First-principles data

monoclinic Sn$_2$PbGeSi$_4$O$_{16}$ (Cm) by DFT-r2SCAN → calculated bandgap 2.23 eV
CdO (F-43m), (110) surface, 7.3 Å film by RPBE+D3 → EA 4.85 eV